Compound & Space group & Method & Computed bandgap [eV] \\
\hline
LaY5Sb4As2 & P1 & MS-PBEl & 0.00 \\